1. Sn4Au2Ba (P4_2/mnm, tetragonal): r2SCAN meta-GGA Ba-5d N(E_F) per eV per Ba atom 0.57, Au-5d N(E_F) per eV per Au atom 0.075, Sn-5s N(E_F) per eV per Sn atom 0.072, Sn-5p N(E_F) per eV per Sn atom 0.48
2. BiIn2 (Immm, orthorhombic): r²SCAN+rVV10 In-5s N(E_F) per eV per In atom 0.13, In-5p N(E_F) per eV per In atom 0.33, Bi-6s N(E_F) per eV per Bi atom 0.043, Bi-6p N(E_F) per eV per Bi atom 0.52